Q: What does r²SCAN give for AuAg₂Sn intermetallic [P6̄m2, #187]?
A: The arithmetic mean of the Voigt and Reuss shear moduli is 8.14 GPa, the polycrystalline Young's modulus (Hill) is 23.68 GPa, the C11 is 91.61 GPa, the C12 is 80.92 GPa, the C13 is 74.76 GPa and the C33 is 131.3 GPa.

Task: estimate the SCAN result for GeSi3 [P3m1] (-1.5% uniaxial strain along [0001]).
Answer: calculated direct band gap 0.890 eV